Simulation summary

Compound & Case & Method & Remark & Net s spin on the atom (in its PAW sphere) [electrons] & Net p spin on the atom (in its PAW sphere) [electrons] \\
\hline
a-InGaZnO$_{4}$ & O atom (neighbours Zn at 1.87 Å (which has 4 O), Zn at 2.01 Å (4 O), Zn at 2.07 Å (6 O), In at 2.14 Å (6 O); 2.59 Å from the defect) at interstitial H (charge 0; as H on metal; nearest metals Zn at 1.9 Å, In at 2.7 Å, Ga at 2.9 Å, Ga at 3.2 Å and In at 3.2 Å) & HSE06 on r²SCAN geometries & a learned potential made the glass; the structure isn't a minimum in HSE06; this form is never the stable one in HSE06 & 0.002 & 0.040 \\
a-Ga-Zn-O (cation ratio Ga:Zn = 1:1) & O atom (neighbours Ga at 1.81 Å (which has 4 O), Ga at 1.82 Å (3 O), Zn at 2.00 Å (5 O); 3.13 Å from the defect) at an O vacancy (charge +1; the missing O was bonded to 2 Ga and 1 Zn; nearest metals Ga at 1.9 Å, Zn at 2.2 Å, Ga at 2.9 Å, Ga at 3.0 Å and Ga at 3.6 Å) & r²SCAN & a learned potential made the glass; this form is never the stable one in HSE06 & 0.004 & 0.090 \\